[ωB97M-V/C-PCM//B3LYP-D4] hydrolytic cleavage of the silicon–carbon bond of the low-k organosilicate model compound SiF3-CH3 by H3O⁺ in aqueous acid, 1 further explicit water, etchant at 1 mol/L, associative path (remark: this method missed its lab check; no saddle was found, so a constrained structure stands in for it; in ωB97M-V/SMD it lies below a neighboring minimum, so is no barrier from that side; with so few waters the separated reactants lie too high, so the etchant seems too reactive): activation free energy from the separated reactants to the first transition state (Si–O bond formation) at 25 °C = 83.6 kJ/mol
[r2SCAN-D4/SMD//B3LYP-D4] Si-Ge bond breaking by F⁻(aq) in SiGe modeled as a SiH2F-GeH3 cluster, 3 added explicit waters, c(etchant) = 1 mol/L, along the associative path (remark: this method missed its lab check; no saddle was found, so a constrained structure stands in for it; in ωB97M-V/SMD it lies below a neighboring minimum, so is no barrier from that side): activation free energy from the separated reactants to the first transition state (Si–F bond formation) at 25 °C = 28.9 kJ/mol